Simulation summary

| Crystal | Space group | Theory | Optical absorption per unit volume of a small spherical particle in water between 400 and 700 nm [μm²/μm³] | Optical absorption per unit volume of a small spherical particle in water between 700 and 1350 nm [μm²/μm³] |
|---|---|---|---|---|
| Zr2NbZn6 | P6/mmm, #191 | r²SCAN | 17 | 5.1 |